| Formula | Case | Functional | Remark | Result |
|---|---|---|---|---|
| amorphous In-Ga oxide (In:Ga = 2:1) | O atom (bonded to 2 In and 1 Ga; 3.33 Å from the defect) (the higher in coupling of 2 such) at an O vacancy holding two H (charge +2; as one H on metal and a hydroxyl; the missing O was bonded to 3 In and 1 Ga; nearest metals In at 2.1 Å, Ga at 2.1 Å, In at 2.4 Å, In at 2.6 Å and In at 3.3 Å) | LAK on r2SCAN geometries | such values missed their lab check; a learned potential made the glass | C_Q(¹⁷O) 5.04 MHz |
| the reaction BHOC(CH3)(CHC(CH3)(O))* → acac* + BH* on Mo(321) | acac: acetylacetonate | rev-vdW-DF2 | this method missed its lab check | reaction barrier measured from the adsorbed reactant 0.38 eV |
| S atom loss from gaseous SeS2 to form SeS | - | r2SCAN-D4//ωB97X-D3(BJ) | not checked against measurements | bond cleavage energy at 0 K 2.52 eV |
| In-Ga-Zn oxide (amorphous, 1:3:6 metal atomic ratio) | In atom (bonded to 6 O at 2.11 to 2.36 Å), quenched, defect-free, sample ID 4 | DFT-r2SCAN | such values missed their lab check, which had only other elements; a learned potential made the glass | quadrupole coupling constant C_Q of ¹¹⁵In 164 MHz; EFG tensor asymmetry 0.43 |
| amorphous TiO2 with 4.1 OH per nm² | reaction O-H* + HfCl4 → O-HfCl3* + HCl at a full inhibitor layer of acetylacetone (enol) (bound by Hacac + OH* → C5H7O2* + H2O; 2.0 per nm²), less one molecule per cell,, 1.46 nm² cell | r2SCAN+rVV10 | not checked against measurements; one patch of a glass that a learned potential made | transition-state energy relative to the separated reactants -0.92 eV; activation energy from the adsorbed state 0.77 eV; ΔETS, inhibited minus uninhibited surface, each at its best site 0.55 eV; ΔEr for forming the adsorbed products from the non-interacting reactants -1.45 eV; reaction energy including product desorption, relative to the separated reactants -1.01 eV |
| production of NH2⁻ plus Mg(NH2) by dissociative attachment of a free electron to vapor-phase Mg(NH2)2 | - | r2SCAN-D4//ωB97X-D3(BJ) | not checked against measurements | thermochemical threshold at 0 K 2.81 eV |
| charge-compensated Y-doped tetragonal HfO2 (P42/nmc) with Y on 12.5% of cation sites and vacancies on 3.12% of O sites | film constrained in plane to the (111) net of the polar phase, biaxially strained by 0%, own lowest-energy orientation, alloy modeled by one Hf28Y4O62 SQS | DFT-r2SCAN | the same calculation in r2SCAN+rVV10 missed its lab check; the tetragonal cell is distorted, and is tetragonal only on average | ⟨ε^S⟩, static relative permittivity 32.0; clamped static out-of-plane κ for a fourfold axis about 55° to the film normal 26.9; lowest principal static κ at fixed strain 26.4; intermediate principal value of the clamped static dielectric tensor 28.4; largest principal static relative permittivity ε^S 41.3 |
| a single Cu adatom on Co(0001) with Pb in a quarter of its top layer | - | transition-state theory on r2SCAN+rVV10 with RPBE's prefactor | not checked against measurements; the added element's arrangement is assumed; the prefactor is assumed, and may be tenfold off | adatom-surface atom exchange rate per path at 25 °C 0.0014 s⁻¹; adatom-surface atom exchange rate per path at 100 °C 1.5 s⁻¹; adatom-surface atom exchange rate per path at 250 °C 4600 s⁻¹; adatom-surface atom exchange rate per path at 400 °C 390000 s⁻¹ |